With the study of doping limits (r2SCAN, against HSE06's band edges), we obtain for Ca2TiSnO6 [P2_1/c] a p-type Fermi-level pinning energy above the valence-band maximum of 1.55 eV and an n-type Fermi-level limit below E_C of 0.06 eV.

With DFT (r2SCAN), we obtain for V3AsN [Cmcm] a net magnetization of 0.00 μB per atom.

With hybrid DFT (HSE06), we obtain for HfZr2N4 [Pnma] a calculated E_g (direct) of 0.77 eV and a bandgap calculated with spin–orbit coupling (SOC) of 0.72 eV.

Calculations on Hg2ZnTe3 [Cc] with derived from HSE06, and from the study of doping limits (r2SCAN+rVV10, against HSE06's band edges) yield a doping-limit window width of 1.34 eV.

With DFT (r2SCAN), we obtain for chalcopyrite CdSiAs2 [I-42d] a ρ of 5.04 g/cm3 and a signed distance to the hull of all other phases (positive above) of -48 meV/atom. In experiments on CdSiAs2 (I-42d), the density is 5.12 g/cm³ (chalcopyrite, X-ray density, X-ray diffraction).

With DFT (r2SCAN), we obtain for Sn7WO16 [R-3] a formation enthalpy of -1.76 eV atom⁻¹.

With DFT (r2SCAN), we obtain for TmZnAlGe2 [P3m1] (remark: 4f moments left out) a net magnetization of 0.00 μB per atom.

Calculations on LaAg2Al2 [P4/nmm] with DFT (r2SCAN) yield a calculated band gap of 0.00 eV.

With the study of a defect (r2SCAN, against HSE06's band edges), we obtain for interstitial S in Cu10Hg3Zn2Sn5S20 [C2] an E_form (mid-gap Fermi level, growth conditions favoring the defect) of 2.17 eV and a midgap interstitial formation energy E_form relative to the elemental phase of 1.69 eV.

With DFT (r2SCAN), we obtain for the dinickel nitride(211) surface [P4/mmm] (nonmagnetic calculation) a surface energy σ of 1.50 J m⁻².

Calculations on YIrO5 [C2/c] with DFT (r2SCAN) yield a formation enthalpy of -1.68 eV atom⁻¹.

With hybrid DFT (HSE06), we obtain for RbLaI4 [C2/c] a calculated E_g (direct) of 4.05 eV and a bandgap calculated with spin–orbit coupling (SOC) of 3.75 eV.

Calculations on lead zirconate [Amm2] with r2SCAN+rVV10 yield a ρ of 7.92 g/cm3 and an E_coh per atom of 6.28 eV atom⁻¹. Measurements on PbZrO3 (Pbam) find a density of 8.3 g/cm³.

With r2SCAN+rVV10, we obtain for Ba2MoO4 [I4/mmm] a formation enthalpy of -2.78 eV atom⁻¹.

With hybrid DFT (HSE06), we obtain for Zn3Mo2O9 [P2_1/m] an ε_s of 9.4.

Calculations on O in an interstitial position (O_i) in stannite-type Cu2HgSnTe4 with the study of a defect (r2SCAN, against HSE06's band edges) yield an E_form (mid-gap Fermi level, growth conditions favoring the defect) of 2.02 eV and a midgap interstitial formation energy E_form relative to the elemental phase of -0.55 eV.